DFT-PBEsol gives Mg2NiAg (Fm-3m) a DOS within ~0.2 eV of EF of 0.430 states/eV per atom, a mean Fermi velocity ⟨vF⟩ of 7.961 10⁵ m/s, a G_Hill of 31.92 GPa, a modulus of elasticity (Hill average) of 84.97 GPa, a C11 of 99.60 GPa and a C12 of 76.03 GPa. DFT-PBEsol gives FeNiB2(010) surface (P21/m) (4.5 Å thick film) a DOS within ~0.2 eV of EF of 0.538 states/eV per atom, a DOS spin polarization near EF of -12.64 % and a largest local magnetic moment (spin contribution) of 1.347 μB. DFT-r2SCAN predicts that a (001) film of TiNiCu2 (about 10 Å thick ({001} on the underlying tetragonal axes), with Ag for the outermost Cu) has a DOS within ~0.2 eV of EF of 0.520 states/eV per atom. MS0 predicts that a (100)-oriented film of SrInN (thickness: approx. 10 Å, indexing: ordered cell, substitution: Tl for outermost In) has a DOS within ~0.2 eV of EF of 0.280 states/eV per atom. mBEEF predicts that a (0001)-oriented film of Nb4W3 (approximately 13 Å thick, {111} in cubic notation) (remark: doubtful) has a DOS within ~0.2 eV of EF of 0.753 states/eV per atom. DFT-HSE06 gives a (001)-oriented film of BaNiGe (thickness: approx. 8 Å, indexing: ordered cell, substitution: Si for outermost Ge) a DOS within ~0.2 eV of EF of 0.423 states/eV per atom. DFT-r2SCAN gives Ti4TaAl5(110) surface (P2/m) (5.2 Å thick film) a DOS within ~0.2 eV of EF of 1.170 states/eV per atom. rev-vdW-DF2 gives V3S2 (I4/mmm) a DOS within ~0.2 eV of EF of 0.700 states/eV per atom. DFT-PBEsol gives a (10-11)-oriented film of MgAg3Ga3 (thickness: approx. 13 Å, indexing: ordered cell, substitution: Zn for outermost Ag) (remark: doubtful) a DOS within ~0.2 eV of EF of 0.351 states/eV per atom. MS-PBEl predicts that Ga3NAsSb(010) surface (Imm2) (7.8 Å thick film) (remark: doubtful: the k-mesh, or the interpolation on it, may be too coarse) has a DOS within ~0.2 eV of EF of 0.152 states/eV per atom. TASK gives MgGa5(010) surface (C2/m) (8.0 Å thick film) a DOS within ~0.2 eV of EF of 0.323 states/eV per atom. DFT-HSE06 predicts that NiAg2Cu4(100) surface (I4mm) (5.5 Å thick film) has a DOS within ~0.2 eV of EF of 0.275 states/eV per atom. DFT (LDA) predicts that the (110) surface of SnSi3C2Ge2 (Fmm2) (7.4 Å film) has a DOS within ~0.2 eV of EF of 0.211 states/eV per atom. DFT-PBEsol predicts that FeIn2Se4(101) surface (I-42m) (5.1 Å thick film) has a DOS within ~0.2 eV of EF of 0.596 states/eV per atom, a DOS spin polarization near EF of -99.99 % and a largest local magnetic moment (spin contribution) of 3.142 μB. DFT-r2SCAN gives a (10-10) film of Ca3RhIn3Ge2 (about 13 Å thick (on the ordered crystal's own axes), with Sr for the outermost Ca) a DOS within ~0.2 eV of EF of 0.578 states/eV per atom. PBEsol+U predicts that L21 TmPd2Sn has a DOS within ~0.2 eV of EF of 2.210 states/eV per atom, a mean Fermi velocity ⟨vF⟩ of 1.463 10⁵ m/s, a DOS spin polarization near EF of -80.00 % and a largest local magnetic moment (spin contribution) of 1.523 μB. DFT-r2SCAN gives Mg2YAg (F-43m) a DOS within ~0.2 eV of EF of 0.535 states/eV per atom and a mean Fermi velocity ⟨vF⟩ of 4.655 10⁵ m/s. DFT-HSE06 gives HfZr2TiN4 (P4mm) a DOS within ~0.2 eV of EF of 0.314 states/eV per atom. DFT-r2SCAN gives La2Pd2Au3(001) surface (C2/m) (6.7 Å thick film) (remark: doubtful) a DOS within ~0.2 eV of EF of 0.771 states/eV per atom. DFT-r2SCAN gives a (001)-oriented film of NbRh (roughly 11 Å in thickness, outermost Nb sites occupied by V) a DOS within ~0.2 eV of EF of 0.770 states/eV per atom, a DOS spin polarization near EF of 9.33 % and a largest local magnetic moment (spin contribution) of 2.140 μB. BLYP gives AuAg3(001) surface (Cmcm) (7.1 Å thick film) (remark: doubtful: the k-mesh, or the interpolation on it, may be too coarse) a DOS within ~0.2 eV of EF of 0.519 states/eV per atom. r2SCAN-L gives CoNi4 (C2/m) a DOS within ~0.2 eV of EF of 1.204 states/eV per atom, a DOS spin polarization near EF of -75.26 % and a largest local magnetic moment (spin contribution) of 1.747 μB. HSEsol predicts that AgCu2 (P3112) has a DOS within ~0.2 eV of EF of 0.194 states/eV per atom. DFT-PBEsol predicts that ordered Sr0.5Ca1.5Zn (P4/mmm) has a DOS within ~0.2 eV of EF of 0.817 states/eV per atom, a G_Hill of 17.15 GPa, a modulus of elasticity (Hill average) of 41.71 GPa, a C11 of 52.64 GPa, a C12 of 8.17 GPa and a C13 of 13.85 GPa.